Relaxed structures from a DFT study of Li on Ga's site at the threading screw (c-type) dislocation in GaN (P63mc)

They can include metastable forms and reference structures, such as a clean host or a free molecule. Learned potentials proposed many of the starting structures, and made any amorphous part.

The defect in the dipole's cell (Ga335LiN336, charge +2, net moment 2 μB), relaxed in r2SCAN:
672
Lattice="17.5781 -19.2567 2.5678 20.6375 19.2567 -2.5087 0 0 10.3674" pbc="T T T"
N 15.359 13.312 -1.373
N 16.957 10.544 -1.333
N 23.307 10.564 -1.309
N 24.89 13.328 -1.293
N 20.132 10.555 -1.243
N 18.533 13.319 -1.178
N 21.713 13.325 -1.157
N 23.287 16.091 -0.983
Ga 13.754 8.699 -0.913
Ga 26.517 8.728 -0.901
N 20.107 16.082 -0.933
Ga 15.338 11.456 -0.791
Ga 15.355 5.954 -0.659
Ga 24.921 5.987 -0.698
Ga 16.942 8.707 -0.683
Ga 23.326 8.726 -0.677
Ga 24.92 11.472 -0.738
Ga 20.136 8.715 -0.602
Ga 18.531 11.46 -0.614
Ga 21.726 11.467 -0.598
Ga 16.923 14.205 -0.555
Ga 18.548 5.964 -0.516
Ga 21.74 5.97 -0.526
Ga 23.315 14.216 -0.506
Ga 23.351 3.223 -0.368
Ga 20.12 14.208 -0.45
Ga 16.968 3.214 -0.334
Ga 20.158 3.221 -0.291
N 4.251 3.236 -0.239
Ga 18.513 16.944 -0.217
Ga 21.7 16.958 -0.213
Ga 12.201 0.482 0.023
Ga 15.391 0.47 -0.016
Ga 18.578 0.47 -0.007
Ga 21.76 0.478 -0.002
N 32.813 3.204 0.031
N 7.494 3.224 0.074
N 9.243 0.415 0.222
Ga 2.633 2.286 0.244
Ga 23.382 -2.272 0.37
Ga 5.822 2.286 0.373
Ga 34.467 2.267 0.407
N 28.183 -3.291 0.483
Ga 13.824 -2.282 0.466
N 9.055 5.946 0.511
N 31.233 5.962 0.475
Ga 26.551 -2.237 0.583
Ga 31.262 2.217 0.673
N 29.607 3.185 0.667
N 10.622 8.704 0.699
N 29.657 8.728 0.726
Ga 24.969 -5.032 0.775
N 8.942 -3.146 0.775
N 10.739 3.213 0.834
Ga 32.874 5.026 0.848
N 7.425 -5.925 0.913
Ga 12.242 -5.027 0.893
Ga 10.632 -2.269 0.933
Ga 9.045 2.395 0.891
Ga 7.394 5.035 0.882
N 28.071 5.957 0.911
N 29.008 -0.514 0.996
N 12.225 5.947 0.976
N 13.793 8.705 1.043
Ga 10.65 -7.771 1.132
Ga 26.554 -7.809 1.081
N 26.486 8.727 1.055
Ga 28.109 -5.069 1.198
N 31.338 -3.164 1.186
Ga 8.987 7.781 1.154
N 15.376 11.468 1.164
N 24.896 11.493 1.218
N 5.81 -3.167 1.32
N 26.506 3.162 1.297
Ga 29.712 5.018 1.307
N 15.376 5.925 1.297
N 24.907 5.95 1.258
N 16.961 8.7 1.272
N 23.313 8.719 1.277
N 18.546 11.471 1.34
Ga 9.059 -4.995 1.356
N 13.803 3.138 1.439
Ga 10.588 5.036 1.404
N 18.555 5.937 1.439
N 21.735 5.945 1.429
N 20.137 8.709 1.351
N 21.72 11.481 1.356
N 16.961 14.232 1.399
N 23.302 14.25 1.449
Ga 7.474 -7.774 1.49
Ga 29.734 -7.806 1.453
N 34.497 -3.166 1.549
Ga 29.619 -2.343 1.496
Ga 12.166 7.792 1.541
Ga 28.114 7.798 1.529
N 20.127 14.237 1.504
N 16.977 3.167 1.623
N 23.342 3.174 1.589
Ga 31.302 -5.047 1.702
N 7.167 -0.38 1.683
N 28.205 0.26 1.729
N 20.16 3.178 1.665
Ga 13.751 10.543 1.654
Ga 26.519 10.56 1.706
N 18.532 16.993 1.737
N 21.706 16.999 1.742
Ga 5.87 -5.038 1.783
N 4.169 -0.395 1.821
Ga 28.131 2.259 1.761
Ga 26.532 5.044 1.783
Ga 15.349 7.788 1.84
Ga 24.929 7.804 1.832
Ga 7.391 -2.265 1.897
N 1.032 -0.414 1.866
N 32.918 -0.39 1.905
N 36.095 -0.422 1.938
N 15.41 0.395 1.939
N 18.59 0.417 1.949
N 24.984 0.388 1.936
Ga 13.759 5.033 1.869
Ga 16.94 10.539 1.896
Ga 23.329 10.555 1.921
Ga 15.343 13.282 1.856
Ga 24.921 13.31 1.935
N 12.236 0.29 1.97
N 21.778 0.42 1.957
Ga 18.543 7.795 1.993
Ga 21.738 7.801 1.991
Ga 20.134 10.546 1.987
Ga 12.236 2.228 2.059
Ga 16.956 5.044 2.092
Ga 23.342 5.05 2.062
Ga 18.532 13.287 2.051
Ga 21.726 13.298 2.072
Ga 4.242 -2.287 2.196
Ga 32.881 -2.314 2.191
N 2.624 2.347 2.2
Ga 24.943 2.293 2.24
Ga 20.149 5.05 2.151
Ga 23.315 16.049 2.244
N 15.4 -16.032 2.321
N 18.613 -16.026 2.261
N 17.015 -2.337 2.266
N 20.208 -2.329 2.25
N 23.41 -2.331 2.331
Ga 8.803 0.344 2.318
Ga 15.391 2.289 2.311
N 5.809 2.369 2.322
Ga 20.121 16.036 2.295
N 13.833 -2.362 2.417
Ga 18.572 2.299 2.385
Ga 21.758 2.304 2.378
N 34.455 2.334 2.371
N 17.005 -13.291 2.507
N 20.216 -13.288 2.515
N 18.613 -5.072 2.475
N 21.811 -5.068 2.525
N 18.611 -10.551 2.604
N 17.011 -7.813 2.623
N 20.214 -7.81 2.611
N 15.417 -5.08 2.572
N 26.635 -2.361 2.58
Ga 2.607 0.459 2.602
Ga 5.718 0.466 2.603
N 13.795 -13.292 2.658
N 23.43 -13.294 2.696
N 15.406 -10.553 2.681
N 21.819 -10.551 2.683
N 25.009 -5.062 2.733
Ga 13.85 -0.463 2.739
Ga 17.01 -0.454 2.688
Ga 20.186 -0.448 2.689
Ga 23.367 -0.44 2.713
Ga 34.567 0.44 2.719
Ga 37.681 0.452 2.684
N 31.255 2.365 2.663
Ga 17.021 -16.975 2.816
N 13.812 -7.816 2.786
N 23.414 -7.808 2.752
N 12.23 -5.093 2.845
Ga 26.528 -0.476 2.767
N 7.426 5.053 2.836
N 32.85 5.087 2.805
N 25.02 -10.554 2.919
N 12.202 -10.539 2.905
N 10.681 -2.425 2.888
Ga 31.731 0.615 2.947
N 8.967 2.26 2.855
N 26.606 -7.794 3.039
Ga 18.617 -3.203 2.967
Ga 21.8 -3.195 3.004
Ga 4.204 3.211 2.988
Ga 15.423 -14.223 3.132
Ga 18.611 -14.22 3.066
N 10.608 -7.774 3.089
Ga 15.447 -3.211 3.053
Ga 10.72 -0.543 3.091
N 9.034 7.765 3.111
Ga 21.795 -14.22 3.155
Ga 17.019 -11.469 3.237
Ga 20.204 -11.466 3.241
Ga 17.029 -5.961 3.194
Ga 20.208 -5.954 3.174
N 28.206 -5.029 3.163
Ga 24.988 -3.184 3.176
Ga 32.904 3.237 3.24
Ga 15.432 -8.718 3.335
Ga 18.615 -8.713 3.251
Ga 21.797 -8.71 3.32
Ga 23.387 -5.95 3.305
N 9.007 -4.999 3.315
Ga 12.309 -3.247 3.349
Ga 7.377 3.178 3.284
N 29.641 5.018 3.267
Ga 13.831 -11.465 3.385
Ga 23.386 -11.468 3.405
N 7.431 -7.758 3.447
N 29.783 -7.788 3.41
Ga 13.855 -5.976 3.371
N 29.888 -2.284 3.432
N 10.631 4.975 3.362
Ga 24.975 -8.711 3.538
N 12.206 7.757 3.498
N 28.069 7.79 3.487
Ga 12.24 -8.705 3.562
Ga 26.554 -5.945 3.61
N 13.787 10.536 3.609
Ga 10.651 -11.466 3.676
Ga 10.656 -5.941 3.715
N 5.84 -4.986 3.741
N 31.38 -5.027 3.658
Ga 28.165 -3.186 3.708
N 27.963 2.206 3.725
N 26.468 5.03 3.739
Ga 8.98 5.93 3.734
Ga 31.285 5.95 3.702
N 26.485 10.562 3.662
N 13.799 4.99 3.826
N 15.377 7.769 3.795
N 24.896 7.798 3.787
N 15.356 13.327 3.809
Ga 9.061 -8.698 3.892
Ga 28.148 -8.712 3.873
N 7.428 -2.185 3.855
Ga 29.606 3.203 3.877
N 18.549 7.785 3.946
N 21.723 7.793 3.944
Ga 10.573 8.701 3.926
N 16.954 10.549 3.85
N 20.131 10.557 3.941
N 23.308 10.562 3.875
N 24.89 13.328 3.891
Ga 29.731 -5.962 4.046
Ga 9.076 -3.184 3.974
N 12.244 2.181 4.005
Ga 10.572 3.15 4.006
N 16.969 5.014 4.046
N 23.308 5.03 4.016
Ga 29.699 8.719 3.953
N 18.53 13.323 4.006
N 21.712 13.326 4.027
Ga 7.473 -5.94 4.141
N 32.961 -2.262 4.148
N 20.141 5.027 4.104
Ga 28.102 5.969 4.142
N 4.251 -2.239 4.152
N 24.872 2.258 4.195
Ga 12.162 5.94 4.203
N 23.286 16.091 4.201
N 15.388 2.249 4.264
N 18.563 2.264 4.339
N 21.731 2.269 4.332
Ga 13.752 8.704 4.27
Ga 26.518 8.724 4.283
N 20.102 16.087 4.251
Ga 31.327 -3.249 4.418
Ga 29.827 -0.681 4.432
Ga 15.335 11.465 4.391
Ga 24.921 11.471 4.446
Ga 5.886 -3.191 4.543
N 5.869 0.519 4.54
Ga 26.49 3.241 4.516
Ga 15.352 5.955 4.523
Ga 24.921 5.98 4.484
Ga 16.94 8.711 4.5
Ga 23.327 8.724 4.506
N 16.981 -0.49 4.643
N 20.164 -0.485 4.643
N 2.652 0.496 4.555
N 37.681 0.49 4.638
Ga 20.135 8.717 4.581
Ga 18.529 11.463 4.57
Ga 21.726 11.468 4.586
Ga 16.92 14.212 4.631
N 13.78 -0.506 4.698
N 23.325 -0.487 4.667
N 26.432 -0.487 4.708
N 34.509 0.481 4.675
Ga 13.758 3.208 4.657
Ga 18.546 5.966 4.668
Ga 21.736 5.974 4.658
Ga 20.119 14.211 4.734
Ga 23.314 14.216 4.678
N 17.012 -16.921 4.773
Ga 34.512 -3.238 4.771
N 31.371 0.405 4.78
Ga 16.963 3.216 4.849
Ga 23.33 3.233 4.818
N 18.601 -3.228 4.922
Ga 7.511 -0.442 4.911
Ga 27.995 0.548 4.924
N 4.258 3.231 4.945
Ga 20.15 3.223 4.893
N 18.608 -14.177 5.02
N 15.394 -3.231 5.009
N 21.807 -3.227 4.961
Ga 18.507 16.954 4.968
Ga 21.697 16.96 4.972
N 15.408 -14.181 5.088
N 21.806 -14.172 5.108
N 17.006 -5.967 5.148
N 20.212 -5.967 5.128
N 25.023 -3.22 5.139
Ga 1.065 -0.467 5.097
Ga 4.26 -0.46 5.051
N 10.5 -0.431 5.079
N 17.008 -11.443 5.19
N 20.211 -11.441 5.194
N 18.611 -8.705 5.204
Ga 32.973 -0.546 5.191
Ga 36.11 -0.481 5.179
Ga 12.216 0.476 5.183
Ga 15.394 0.47 5.163
Ga 18.575 0.47 5.177
Ga 21.745 0.478 5.184
Ga 24.886 0.502 5.168
N 32.832 3.229 5.197
N 13.806 -11.44 5.34
N 15.406 -8.705 5.289
N 21.816 -8.708 5.274
N 13.798 -5.965 5.328
N 23.42 -5.967 5.261
N 12.179 -3.217 5.311
N 7.501 3.221 5.258
N 23.414 -11.454 5.359
Ga 2.639 2.285 5.428
Ga 15.436 -16.052 5.548
Ga 18.61 -16.048 5.49
N 12.199 -8.702 5.519
N 25.018 -8.719 5.494
Ga 17.012 -2.284 5.495
Ga 20.197 -2.28 5.478
N 9.306 0.319 5.463
N 10.607 -11.465 5.633
N 26.622 -5.954 5.565
Ga 13.834 -2.284 5.65
Ga 23.381 -2.269 5.557
Ga 5.831 2.279 5.553
Ga 34.477 2.273 5.596
Ga 17.019 -13.298 5.736
Ga 20.199 -13.295 5.744
N 10.591 -5.937 5.675
Ga 18.612 -5.035 5.705
N 28.274 -3.148 5.67
N 9.053 5.947 5.694
N 31.235 5.967 5.658
Ga 18.611 -10.543 5.834
N 9.018 -8.7 5.848
N 28.199 -8.726 5.829
Ga 20.205 -7.788 5.841
Ga 15.429 -5.039 5.802
Ga 21.797 -5.032 5.755
Ga 26.556 -2.243 5.813
N 29.573 3.211 5.813
Ga 13.841 -13.29 5.883
Ga 23.379 -13.303 5.924
Ga 15.428 -10.543 5.911
Ga 21.795 -10.544 5.913
Ga 17.021 -7.79 5.853
Ga 31.276 2.349 5.909
N 10.62 8.702 5.883
N 29.655 8.732 5.909
Ga 13.835 -7.793 6.016
Ga 23.389 -7.788 5.981
N 29.787 -5.949 5.999
Ga 24.974 -5.02 5.964
N 8.956 -3.152 5.955
N 10.734 3.214 6.005
Ga 32.886 5.047 6.046
Ga 24.979 -10.553 6.145
Ga 12.239 -10.543 6.132
N 7.428 -5.926 6.098
Ga 12.248 -5.035 6.077
Ga 10.652 -2.273 6.086
Ga 9.052 2.394 6.065
Ga 7.396 5.033 6.066
N 28.061 5.967 6.096
N 12.224 5.946 6.159
N 13.793 8.702 6.226
N 26.483 8.733 6.238
Ga 10.649 -7.775 6.315
Ga 26.566 -7.784 6.264
Ga 8.985 7.78 6.337
N 15.379 11.461 6.346
Ga 28.144 -4.995 6.367
N 31.313 -3.115 6.381
N 24.897 5.961 6.438
N 24.895 11.498 6.401
Ga 9.063 -4.996 6.538
N 5.812 -3.167 6.503
N 26.469 3.187 6.462
Ga 29.706 5.04 6.493
N 15.376 5.926 6.48
N 16.962 8.699 6.455
N 20.136 8.71 6.535
N 23.31 8.724 6.46
N 18.545 11.472 6.524
N 21.719 11.483 6.539
Ga 29.733 -7.788 6.637
N 13.804 3.144 6.617
Ga 10.585 5.036 6.58
N 18.554 5.938 6.623
N 21.732 5.947 6.613
N 16.959 14.237 6.585
N 23.301 14.252 6.632
Ga 7.474 -7.776 6.673
N 34.492 -3.156 6.731
Ga 12.165 7.791 6.723
Ga 28.111 7.807 6.716
N 20.126 14.239 6.687
N 16.976 3.168 6.806
N 20.157 3.178 6.849
N 23.334 3.178 6.775
Ga 13.752 10.539 6.836
Ga 31.299 -5.02 6.881
Ga 29.68 -2.168 6.856
N 7.175 -0.382 6.872
N 28.16 0.4 6.927
Ga 26.518 10.565 6.891
N 18.53 16.993 6.921
N 21.703 17 6.926
Ga 5.871 -5.04 6.967
N 4.168 -0.397 7.001
Ga 28.094 2.349 7.022
Ga 26.517 5.059 6.97
Ga 15.349 7.788 7.024
Ga 24.925 7.812 7.017
Ga 15.347 13.272 7.038
Ga 7.397 -2.278 7.076
N 1.023 -0.413 7.052
N 32.865 -0.371 7.132
N 36.062 -0.41 7.134
N 12.246 0.319 7.147
N 15.41 0.4 7.121
N 18.589 0.418 7.133
N 21.777 0.42 7.141
N 24.978 0.4 7.127
Ga 13.761 5.037 7.052
Ga 16.942 10.536 7.08
Ga 23.328 10.559 7.104
Ga 24.922 13.315 7.119
Ga 12.231 2.253 7.235
Ga 23.338 5.054 7.248
Ga 18.544 7.795 7.176
Ga 21.737 7.803 7.175
Ga 20.134 10.547 7.171
Ga 18.531 13.289 7.234
Ga 16.957 5.044 7.275
Ga 20.148 5.051 7.335
Ga 21.725 13.3 7.256
N 18.618 -16.025 7.445
Ga 4.242 -2.288 7.381
N 17.013 -2.334 7.45
N 20.207 -2.328 7.434
Ga 32.881 -2.298 7.393
N 29.392 -0.222 7.421
N 2.626 2.345 7.383
Ga 24.937 2.303 7.44
Ga 23.313 16.051 7.428
N 15.407 -16.028 7.504
N 23.41 -2.329 7.515
Ga 8.783 0.355 7.491
Ga 15.39 2.294 7.494
N 5.815 2.367 7.502
Ga 20.119 16.038 7.478
N 13.829 -2.349 7.603
Ga 18.571 2.3 7.57
Ga 21.755 2.304 7.563
N 34.454 2.344 7.552
N 17.008 -13.289 7.69
N 20.218 -13.289 7.699
N 18.611 -5.071 7.659
N 21.81 -5.068 7.709
N 13.801 -13.284 7.839
N 18.612 -10.55 7.788
N 17.01 -7.811 7.806
N 20.213 -7.81 7.794
N 15.414 -5.075 7.756
N 26.641 -2.354 7.769
Ga 2.601 0.458 7.786
Ga 5.708 0.466 7.787
N 23.43 -13.297 7.881
N 21.818 -10.552 7.867
N 15.406 -10.548 7.864
N 23.413 -7.807 7.935
N 25.006 -5.059 7.917
Ga 13.859 -0.453 7.927
Ga 17.011 -0.452 7.873
Ga 20.187 -0.447 7.875
Ga 23.373 -0.437 7.903
Ga 34.489 0.451 7.913
Ga 37.66 0.453 7.868
Ga 31.334 0.563 7.922
N 31.258 2.439 7.854
Ga 17.027 -16.973 8.001
N 13.809 -7.808 7.97
N 12.221 -5.074 8.031
Ga 26.57 -0.427 7.989
N 8.982 2.222 8.034
N 7.436 5.035 8.019
N 32.862 5.086 7.999
N 25.017 -10.557 8.101
N 12.202 -10.534 8.088
N 10.665 -2.362 8.056
N 26.6 -7.807 8.217
Ga 15.444 -3.207 8.237
Ga 18.616 -3.202 8.15
Ga 21.799 -3.194 8.188
Ga 4.206 3.208 8.171
Ga 15.427 -14.22 8.318
Ga 18.613 -14.22 8.25
Ga 21.797 -14.224 8.338
N 10.607 -7.767 8.273
N 28.198 -5.067 8.32
Ga 10.811 -0.499 8.264
N 9.033 7.757 8.295
Ga 17.02 -11.467 8.421
Ga 20.204 -11.467 8.424
Ga 18.614 -8.712 8.435
Ga 17.026 -5.959 8.377
Ga 20.206 -5.954 8.358
Ga 24.989 -3.175 8.368
Ga 32.9 3.216 8.439
N 29.659 5.067 8.449
Ga 15.431 -8.713 8.519
Ga 21.795 -8.711 8.503
Ga 23.385 -5.949 8.489
N 9.009 -4.979 8.501
Ga 12.296 -3.227 8.524
Ga 7.38 3.161 8.477
N 10.633 4.97 8.543
Ga 13.833 -11.458 8.57
Ga 23.385 -11.471 8.588
N 7.431 -7.751 8.631
N 29.781 -7.795 8.593
Ga 13.85 -5.966 8.555
Ga 12.239 -8.699 8.746
Ga 24.97 -8.717 8.72
N 12.207 7.753 8.681
N 28.07 7.804 8.672
Ga 26.547 -5.963 8.784
N 31.387 -5.051 8.833
N 29.859 -2.376 8.813
N 13.79 10.527 8.792
N 26.484 10.566 8.846
Ga 10.651 -11.457 8.86
Ga 10.651 -5.933 8.901
N 5.84 -4.978 8.925
Ga 28.137 -3.257 8.909
N 28.026 2.346 8.904
N 26.463 5.058 8.923
Ga 8.983 5.923 8.92
Ga 31.302 5.969 8.883
N 7.423 -2.161 9.037
N 13.803 4.99 9.01
N 15.379 7.767 8.979
N 24.893 7.805 8.971
Ga 9.061 -8.693 9.076
Ga 28.146 -8.716 9.056
Ga 29.645 3.252 9.067
N 18.551 7.783 9.13
N 21.724 7.792 9.128
Ga 10.573 8.693 9.111
Ga 29.702 8.724 9.137
Ga 29.732 -5.97 9.229
Ga 9.064 -3.163 9.168
N 12.258 2.188 9.184
Ga 10.614 3.167 9.231
N 16.972 5.013 9.23
N 23.312 5.027 9.202
Ga 7.473 -5.931 9.325
N 32.956 -2.26 9.337
N 4.247 -2.235 9.337
N 20.143 5.025 9.288
Ga 28.108 5.98 9.32
N 15.393 2.248 9.448
N 24.909 2.261 9.392
Ga 12.167 5.94 9.388
Ga 29.639 -0.591 9.48
N 18.568 2.264 9.524
N 21.741 2.27 9.516
Ga 31.352 -3.286 9.621
Ga 5.886 -3.181 9.73
N 2.64 0.498 9.738
N 5.839 0.533 9.718
Ga 26.537 3.26 9.693
N 16.979 -0.489 9.827
N 20.17 -0.483 9.829
N 37.665 0.489 9.822
Ga 13.767 3.209 9.846
N 13.766 -0.499 9.882
N 23.342 -0.484 9.857
N 26.506 -0.535 9.9
N 31.256 0.437 9.887
N 34.472 0.48 9.865
N 17.012 -16.92 9.957
Ga 34.508 -3.229 9.959
N 18.599 -3.226 10.105
N 21.803 -3.227 10.144
Ga 7.478 -0.407 10.116
Li 27.757 0.826 10.142
N 18.61 -14.178 10.204
N 15.388 -3.227 10.193
Ga 4.247 -0.456 10.238
N 10.43 -0.352 10.221
N 15.412 -14.18 10.272
N 21.808 -14.176 10.291
N 17.003 -5.965 10.331
N 20.21 -5.967 10.312
N 25.007 -3.241 10.326
Ga 1.053 -0.466 10.278
Ga 32.866 -0.498 10.288
Ga 36.082 -0.479 10.347
Ga 24.962 0.457 10.326
N 17.009 -11.442 10.374
N 20.211 -11.444 10.377
N 18.61 -8.705 10.388
N 23.412 -5.976 10.445
N 23.414 -11.465 10.542
N 13.809 -11.437 10.524
N 15.405 -8.701 10.472
N 21.814 -8.714 10.457
N 13.793 -5.957 10.511
N 12.157 -3.198 10.486
Ga 15.431 -16.054 10.73
Ga 18.61 -16.05 10.673
N 12.2 -8.695 10.702
N 25.009 -8.735 10.676
N 26.598 -5.998 10.742
Ga 17.009 -2.283 10.679
Ga 20.196 -2.279 10.661
N 10.616 -11.448 10.815
Ga 17.021 -13.298 10.92
Ga 20.2 -13.297 10.928
N 10.587 -5.932 10.859
Ga 18.611 -5.035 10.888
Ga 21.795 -5.033 10.938
Ga 18.612 -10.543 11.018
N 9.019 -8.695 11.032
N 28.195 -8.738 11.014
Ga 17.021 -7.789 11.037
Ga 20.205 -7.79 11.025
Ga 15.427 -5.036 10.986
Ga 13.846 -13.29 11.069
Ga 23.383 -13.313 11.107
Ga 15.43 -10.541 11.094
Ga 21.796 -10.549 11.096
Ga 13.835 -7.787 11.2
Ga 23.386 -7.794 11.164
N 29.781 -5.971 11.187
Ga 24.976 -10.564 11.33
Ga 12.244 -10.535 11.316
